Calculated properties

DFT-PBEsol predicts that Pca2₁ ZrO2 with 6.25% Ce on the cation sites ((111)-oriented film at -2% epitaxial strain, biaxial, one Zr30Ce2O64 special quasirandom structure, uniform switching through the Pbcm phase, oxygen ions passing through the cation planes) (remark: the same calculation in r2SCAN+rVV10 missed its lab check; real films switch at far lower fields) has an E_c (intrinsic, max. path slope, forward) of 14.7 MV/cm and an intrinsic coercive field from the maximum slope of the switching path, backward of 13.9 MV/cm.

DFT (LDA) gives zinc- and tantalum-codoped wurtzite AlN, with 16.7% and 8.33% of cation sites occupied, respectively (stress-free, single Al36Zn8Ta4N48 special quasirandom structure, collective polarization reversal through the hexagonal-BN-like intermediate) (remark: the same calculation in r2SCAN+rVV10 missed its lab check; real films switch at far lower fields) an E_c (intrinsic, max. path slope, forward) of 22.4 MV/cm and an intrinsic coercive field from the maximum slope of the switching path, backward of 22.1 MV/cm.

r2SCAN+rVV10 predicts that Pca2₁ Hf0.5Zr0.5O2 with 6.25% Te on the cation sites (fully relaxed, one Hf15Zr15Te2O64 SQS, uniform switching through the tetragonal P4_2/nmc structure) (remark: this method missed its lab check; real films switch at far lower fields) has an E_c (intrinsic, max. path slope, forward) of 23.2 MV/cm and an intrinsic coercive field from the maximum slope of the switching path, backward of 18.4 MV/cm.

DFT (LDA) predicts that polar orthorhombic (Pca21) Hf0.5Zr0.5O2 with Ge on 6.25% of the cation sites ((001) film at +1% biaxial strain, one quasi-random Hf15Zr15Ge2O64 cell, uniform polarization reversal with the polar and spacer layers swapping roles) (remark: the same calculation in r2SCAN+rVV10 missed its lab check; real films switch at far lower fields) has an E_c (intrinsic, max. path slope, forward) of 21.7 MV/cm and an intrinsic coercive field from the maximum slope of the switching path, backward of 23.7 MV/cm.

r2SCAN+rVV10 predicts that Pca21-phase ZrO2 containing Ce on 12.5% of the cation sites, the dopants grouped on adjacent sites (σ = 0, Zr28Ce4O64 cell, uniform +P → tetragonal → −P switching) (remark: this method missed its lab check; real films switch at far lower fields) has an E_c (intrinsic, max. path slope, forward) of 6.8 MV/cm and an intrinsic coercive field from the maximum slope of the switching path, backward of 6.8 MV/cm.

DFT (LDA) predicts that wurtzite-structure Al0.83Sc0.17N with 33.3% of its cation sites occupied by Ga (stress-free, single Al24Ga16Sc8N48 special quasirandom structure, collective polarization reversal through the hexagonal-BN-like intermediate) (remark: the same calculation in r2SCAN+rVV10 missed its lab check; real films switch at far lower fields) has an E_c (intrinsic, max. path slope, forward) of 25.0 MV/cm and an intrinsic coercive field from the maximum slope of the switching path, backward of 24.9 MV/cm.

DFT (LDA) predicts that polar orthorhombic (space group No. 29) ZrO2 co-substituted with Y (6.25% of cation sites) and Ce (3.12% of cation sites) plus compensating O-site vacancies (1.56% of O sites) (unstressed, a single quasi-random Zr29Y2CeO63 supercell, uniform P reversal in which polar and spacer layers trade places) (remark: the same calculation in r2SCAN+rVV10 missed its lab check; real films switch at far lower fields) has an E_c (intrinsic, max. path slope, forward) of 8.4 MV/cm and an intrinsic coercive field from the maximum slope of the switching path, backward of 6.3 MV/cm.

DFT (LDA) gives magnesium- and titanium-codoped wurtzite Al0.67Sc0.33N, with 2.08% and 2.08% of cation sites occupied, respectively (stress-free, single Al30Sc16TiMgN48 special quasirandom structure, collective polarization reversal through the hexagonal-BN-like intermediate) (remark: the same calculation in r2SCAN+rVV10 missed its lab check; real films switch at far lower fields) an E_c (intrinsic, max. path slope, forward) of 6.7 MV/cm and an intrinsic coercive field from the maximum slope of the switching path, backward of 5.9 MV/cm.

DFT-PBEsol gives Pca2₁ Hf0.5Zr0.5O2 with 6.25% Ti on the cation sites ((001)-oriented film at +2% epitaxial strain, biaxial, one Hf15Zr15Ti2O64 special quasirandom structure, uniform switching through the Pbcm phase, oxygen ions passing through the cation planes) (remark: the same calculation in r2SCAN+rVV10 missed its lab check; real films switch at far lower fields) an E_c (intrinsic, max. path slope, forward) of 15.1 MV/cm and an intrinsic coercive field from the maximum slope of the switching path, backward of 15.1 MV/cm.

DFT-PBEsol predicts that polar orthorhombic Hf0.5Zr0.5O2 (space group 29) with cation-site Al at 6.25% and compensating O vacancies on 1.56% of the O sublattice ((001)-oriented film at 0% epitaxial strain, biaxial, one Hf15Zr15Al2O63 special quasirandom structure, uniform switching through the t-phase) (remark: the same calculation in r2SCAN+rVV10 missed its lab check; the tetragonal structure is distorted; real films switch at far lower fields) has an E_c (intrinsic, max. path slope, forward) of 8.3 MV/cm and an intrinsic coercive field from the maximum slope of the switching path, backward of 5.4 MV/cm.

DFT-r2SCAN predicts that polar orthorhombic (Pca21) Hf0.5Zr0.5O2 with Ge on 3.12% of the cation sites (stress-free, one quasi-random Zr16Hf15GeO64 cell, uniform polarization reversal through the tetragonal structure) (remark: the same calculation in r2SCAN+rVV10 missed its lab check; real films switch at far lower fields) has an E_c (intrinsic, max. path slope, forward) of 11.0 MV/cm and an intrinsic coercive field from the maximum slope of the switching path, backward of 10.1 MV/cm.

r2SCAN+rVV10 predicts that O-substituted wurtzite Al0.67Sc0.33N (anion-site fraction 12.5%) with compensating cation vacancies (cation-site fraction 4.17%) (stress-free, single Al30Sc16N42O6 special quasirandom structure, collective polarization reversal through the hexagonal-BN-like intermediate) (remark: this method missed its lab check; real films switch at far lower fields) has an E_c (intrinsic, max. path slope, forward) of 13.4 MV/cm and an intrinsic coercive field from the maximum slope of the switching path, backward of 12.8 MV/cm.